Calculated properties

Formula & System & Theory & Remark & Result \\
\hline
amorphous MoO3 with 4.1 OH per nm² (a model of molybdenum's native oxide), carrying the product of O-H* + Mo(NMe2)4 → O-Mo(NMe2)3* + HNMe2 & reaction Mo(NMe2)3* + H2 → MoH(NMe2)2* + HNMe2, 1.46 nm² cell, gas at 10 Pa & transition-state theory on rev-vdW-DF2//r2SCAN+rVV10 & not checked against measurements; a structure isn't fully relaxed; its electronic state is in doubt; one patch of a glass that a learned potential made; the precursor's own reaction is doubtful & activation energy from the local Arrhenius slope for gaseous product desorption at 250 °C 0.47 eV; log10[k_des(product) (s⁻¹)] at 250 °C 12.7 \\
amorphous HfO2 with 6.7 OH per nm² & reaction O-H* + SiH3Cl → O-SiH3* + HCl, 1.19 nm² cell, gas at 10 Pa & transition-state theory on optB88-vdW//r2SCAN+rVV10 & r2SCAN+rVV10 missed its lab check on sticking probabilities; a lower path may exist; one patch of a glass that a learned potential made; other bonds change too & log10(net TOF / s⁻¹) at 150 °C, without competing reactions -3.9; log10(net TOF / s⁻¹) at 250 °C, without competing reactions -3.1; log10(net TOF / s⁻¹) at 350 °C, without competing reactions -2.6; log10(net TOF / s⁻¹) at 450 °C, without competing reactions -2.2 \\
amorphous SiO₂ film surface with an areal OH density of 4.1/nm² & reaction O-H* + SiH2I2 → O-SiH2I* + HI at a full inhibitor layer of (dimethylamino)trimethylsilane (bound by SiMe3(NMe2) + H* → SiC3H9* + C2H7N; 2.8 per nm²), less one molecule per cell,, lateral cell area: 1.45 nm² & r2SCAN+rVV10 & not checked against measurements; from a constrained structure, not a true saddle; one patch of a glass that a learned potential made; the slab has a lower form & TS energy relative to separated reactants 0.40 eV; activation barrier from the adsorbed state 0.92 eV; inhibitor-induced shift in transition-state energy (inhibited minus uninhibited surface, each at its best site) 0.23 eV \\
bare TiN(100) & reaction Mo(PhEt)2 → C16H19Mo* + H* (by C-H scission, on the surface's metal atoms; Mo(PhEt)2 = bis(ethylbenzene)molybdenum) at a full inhibitor layer of butanal (bound by butanal → C4H7O* + ½ H2; 5.6 per nm²), less one molecule per cell,, 1.78 nm² cell & rev-vdW-DF2//r2SCAN+rVV10 & not checked against measurements; from a constrained structure, not a true saddle & TS energy relative to separated reactants 1.85 eV \\
bare W(110) surface & reaction Hf(NMe2)4 → C8H23HfN4* + H* (by C-H scission; Hf(NMe2)4 = tetrakis(dimethylamido)hafnium) at a full inhibitor layer of pinacolborane (bound by HBpin → BC6H12O2* + ½ H2; 2.7 per nm²), less one molecule per cell,, at a gas pressure of 10 Pa, in a 1.48 nm² simulation cell & transition-state theory on optB88-vdW//r2SCAN+rVV10 & not checked against measurements; assumes that the H is carried off; other bonds change too; with estimated vibrations & log10(net TOF / s⁻¹) at 150 °C, without competing reactions 0.6; log10(net TOF / s⁻¹) at 250 °C, without competing reactions -0.6; log10(net TOF / s⁻¹) at 350 °C, without competing reactions -1.5 \\
bare Ru(0001) & reaction [C5H6O2]H* + HfCpCl3 → [C5H6O2]Hf(C5H5)Cl2* + HCl (HfCpCl3 = trichloro(cyclopentadienyl)hafnium) at a full inhibitor layer of acetylacetone (enol) (bound by Hacac → C5H7O2* + ½ H2; 2.5 per nm²), 1.57 nm² cell, gas at 10 Pa & transition-state theory on rev-vdW-DF2//r2SCAN+rVV10 & not checked against measurements; from a constrained structure, not a true saddle; the products lie above the transition state; with estimated vibrations & log10 of the surface reaction rate constant relative to the adsorbed state, k in s⁻¹, T = 250 °C 6.3 \\
bare Ta(110) surface & MoCl5 adsorbed on a full inhibitor layer of aniline (bound by aniline → C6H6N* + ½ H2; 2.4 per nm²), less one molecule per cell,, lateral cell area: 1.23 nm² & transition-state theory on rev-vdW-DF2//r2SCAN+rVV10 & not checked against measurements; with estimated vibrations & kB T² d ln k_des/dT for molecular desorption at 400 °C 6.48 eV; log10 k_des (k_des in s⁻¹) for desorption of the intact molecule at 250 °C -43.5; log10 k_des (k_des in s⁻¹) for desorption of the intact molecule at 400 °C -29.5; log10 k_des (k_des in s⁻¹) for desorption of the intact molecule at 550 °C -20.7 \\
Si(100)-(2×1), with one Cl on each dimer atom & reaction Cl* + MoOCl4 → MoOCl5* (bound by one of its O in the place of that Cl), 1.18 nm² cell & HSE06-D3(BJ)//r2SCAN+rVV10 & not checked against measurements & energy of the adsorbed products relative to the separated reactants 0.09 eV \\
clean C54-TiSi₂(001) & reaction [C2H5O]* + MoCl5 → Cl* + [C2H5O]MoCl4* at a full inhibitor layer of ethanol (bound by EtOH → C2H5O* + H*; 5.1 per nm²), less one molecule per cell,, at a gas pressure of 10 Pa, in a 1.57 nm² simulation cell & transition-state theory on rev-vdW-DF2//r2SCAN+rVV10 & not checked against measurements; from a constrained structure, not a true saddle; the product can fall back, so it assumes a further step that takes 1 s; the slab has a lower form; with estimated vibrations & log10(net TOF / s⁻¹) at 250 °C, without competing reactions -5.2; log10(net TOF / s⁻¹) at 400 °C, without competing reactions -4.0; log10(net TOF / s⁻¹) at 550 °C, without competing reactions -5.6 \\
amorphous Si₃N₄ with 4.3 NH₂ and 4.3 NH per 100 Å² of surface & reaction N-H* + Si(NCO)4 → N-Si(NCO)3* + HNCO, at a gas pressure of 10 Pa, in a 1.16 nm² simulation cell & transition-state theory on HSE06-D3(BJ)//r2SCAN+rVV10 & r2SCAN+rVV10 missed its lab check on sticking probabilities; its edge-sharing tetrahedra may be unusually reactive; one patch of a glass that a learned potential made; the slab has a lower form & log10(net TOF / s⁻¹) at 150 °C, without competing reactions 2.7; log10(net TOF / s⁻¹) at 250 °C, without competing reactions 1.4; log10(net TOF / s⁻¹) at 350 °C, without competing reactions 0.5; log10(net TOF / s⁻¹) at 450 °C, without competing reactions -0.2 \\
bare Cu(111) surface & reaction Ru(EtCp)2 → Ru(EtCp)* + EtCp* (Ru(EtCp)2 = bis(ethylcyclopentadienyl)ruthenium) at a full inhibitor layer of imidazole (bound by imidazole → C3H3N2* + ½ H2; 6.1 per nm²), less one molecule per cell,, at a gas pressure of 10 Pa, in a 1.48 nm² simulation cell & transition-state theory on rev-vdW-DF2//r2SCAN+rVV10 & not checked against measurements; a surface atom is drawn up, over an unknown barrier; from a constrained structure, not a true saddle; its electronic state is in doubt; the final products' energy is unknown; with estimated vibrations & log10(net TOF / s⁻¹) at 150 °C, without competing reactions -45.6; log10(net TOF / s⁻¹) at 250 °C, without competing reactions -37.0; log10(net TOF / s⁻¹) at 350 °C, without competing reactions -31.1 \\
Mo(110), with half a layer of O in threefold hollows (2×1) & tricarbonyl(trimethylenemethane)ruthenium adsorbed on a full inhibitor layer of (dimethylamino)trimethylsilane (bound by SiMe3(NMe2) → SiC3H9* + C2H6N*; 1.1 per nm²), 1.82 nm² cell, gas at 10 Pa & transition-state theory on r2SCAN+rVV10 & not checked against measurements; with estimated vibrations & log10 of the equilibrium fractional coverage by the intact molecule at 250 °C, ignoring reactions -7.7 \\
NiAl(110) (clean surface) & tetrakis(dimethylamido)hafnium adsorbed on a full inhibitor layer of butanethiol (bound by BuSH → C4H9S* + ½ H2; 6.5 per nm²), less one molecule per cell,, lateral cell area: 0.92 nm² & rev-vdW-DF2//r2SCAN+rVV10 & not checked against measurements; the reference layer relaxed to a lower form & adsorption energy for molecular (undissociated) adsorption, negative if favourable -0.74 eV \\
hydroxylated rutile SnO2(110), with 4.7 terminal OH and 4.7 bridging OH per nm² & RuO4 adsorbed, 1.29 nm² cell & HSE06-D3(BJ)//r2SCAN+rVV10 & not checked against measurements; sensitive to the slab's thickness & adsorption energy for molecular (undissociated) adsorption, negative if favourable -0.52 eV \\
clean distorted cubic-phase TaN(100) & (dimethylamino)trimethylsilane adsorbed, lateral cell area: 1.54 nm² & r2SCAN+rVV10 & a structure isn't fully relaxed; the ideal slab's distortion is peculiar to this cell & adsorption-induced change in cell dipole moment, positive with the positive end outward 0.71 e Å; work function change ΔΦ on adsorption -0.86 eV; zero-point energy (ZPE) contribution to the adsorption energy 0.07 eV; harmonic ΔS of adsorption at 250 °C and 1 bar -226 J/(mol K) \\
hydroxylated monoclinic ZrO2(-111), with 4.5 bridging OH per nm², carrying the product of O-H* + Ru(dmpd)2 → O-Ru(dmpd)* + Hdmpd & reaction Ru(dmpd)* + H2 → RuH(dmpd)* + H* (with that H on an atom that held the fragment), lateral cell area: 1.33 nm² & rev-vdW-DF2//r2SCAN+rVV10 & not checked against measurements; the precursor's own reaction is doubtful & TS energy relative to separated reactants 0.49 eV; energy of the adsorbed products relative to the separated reactants -0.26 eV \\